We ran BEEF-vdW on rev-vdW-DF2 geometries on an ordered monolayer of the sulfonic acid C6H6O3S (R-SO3H → RSO3* + ½ H2, R = phenyl) on pristine Al(111) (2-molecule cell, 4.84 molecules/nm²) (remark: not checked against measurements) and found that its work function of the unfunctionalized surface is 4.28 eV.
We ran optB88-vdW on rev-vdW-DF2 geometries on an ordered monolayer of the thiol C11H22S (R-SH → RS* + ½ H2, R = undec-10-enyl) on pristine Ir(111) (1-molecule cell, 5.24 molecules/nm²) (remark: not checked against measurements; noisy by about 0.05 eV) and found that its work function of the unfunctionalized surface is 5.77 eV.